Simulation summary

ε-indium monoselenide, Sr replacing In (site 2 of 2), 1/16 substitution
functional: HSE06+D3
cell parameter a: 4.070 angstrom
cell length c: 17.24 angstrom
average distance from the dopant site to its 4 nearest neighbors: 2.987 angstrom
relative change in mean atomic volume: 2.700 %

Cu2In2SiS6 in Cc
functional: r2SCAN
cell parameter a: 11.92 angstrom
unit cell dimension b: 6.812 angstrom
cell length c: 12.01 angstrom

Ca<sub>3</sub>GaO in Pm-3m, #221, Si replacing Ga, 1/7 substitution
functional: r2SCAN
cell parameter a: 4.758 angstrom
average distance from the dopant site to its 12 nearest neighbors: 3.335 angstrom
relative change in mean atomic volume: -0.762 %

Rh<sub>5</sub>Co<sub>8</sub>Ni<sub>3</sub> in P3m1, #156, Fe replacing Co (site 4 of 8), with 4.17% iron
functional: r2SCAN
cell parameter a: 2.585 angstrom
cell length c: 32.86 angstrom
average distance from the dopant site to its 12 nearest neighbors: 2.560 angstrom
relative change in mean atomic volume: 0.245 %

PbSi4 in Imm2
functional: r2SCAN
cell parameter a: 4.031 angstrom
unit cell dimension b: 20.30 angstrom
cell length c: 5.708 angstrom
ρ<sub>calc</sub>: 4.544 g cm⁻³
⟨d<sub>NN</sub>⟩: 2.404 angstrom
average distance from Si to its 4 nearest neighbors: 2.446 angstrom

Ba<sub>2</sub>TiSe<sub>4</sub>, (100)-oriented slab, around 7 Å in thickness, indices relative to the ordered structure's axes
functional: PBEsol
cell parameter a: 4.909 angstrom
unit cell dimension b: 16.19 angstrom
⟨d<sub>NN</sub>⟩: 2.709 angstrom
thickness t measured between outermost atomic centres: 5.527 angstrom

TaMoTe<sub>4</sub>, 2D sheet
functional: r2SCAN
cell parameter a: 3.382 angstrom
unit cell dimension b: 6.526 angstrom
thickness t measured between outermost atomic centres: 4.234 angstrom

WMoSiGe<sub>3</sub> in Cm, #8
functional: r2SCAN
cell parameter a: 8.737 angstrom
unit cell dimension b: 3.291 angstrom
cell length c: 6.591 angstrom
ρ<sub>calc</sub>: 9.949 g cm⁻³
⟨d<sub>NN</sub>⟩: 2.634 angstrom
lattice parameter β (conventional cell): 112.2 deg

MgB7 in Imma, Ba substituting for Mg (12-fold site), 1 in 4
functional: r2SCAN
cell parameter a: 6.119 angstrom
unit cell dimension b: 11.26 angstrom
cell length c: 8.189 angstrom
average distance from the dopant site to its 12 nearest neighbors: 2.589 angstrom
relative change in mean atomic volume: 12.04 %

PtTe in R-3m, #166, Sn replacing Pt, with 25% tin
functional: r2SCAN+D3(BJ)
cell parameter a: 3.990 angstrom
cell length c: 20.78 angstrom
average distance from the dopant site to its 6 nearest neighbors: 2.885 angstrom
relative change in mean atomic volume: 4.818 %

Fe<sub>2</sub>Si (diiron silicide) in P-3m1, #164, Ru replacing Fe (next to 8 Fe), 1/24 substitution
functional: r2SCAN
remark: doubtful
cell parameter a: 3.923 angstrom
cell length c: 4.854 angstrom
average distance from the dopant site to its 8 nearest neighbors: 2.455 angstrom
relative change in mean atomic volume: 1.661 %

LiLuPtGe in F-43m, #216
functional: HSE06
cell parameter a: 6.420 angstrom
ρ<sub>calc</sub>: 11.29 g cm⁻³
⟨d<sub>NN</sub>⟩: 2.780 angstrom
average distance from Lu to its 8 nearest neighbors: 2.780 angstrom